Computed values

With r2SCAN meta-GGA, we obtain for Cr3Sr2As2O2 (I4/mmm, #139) a magnetic moment of 0.00 μB per atom.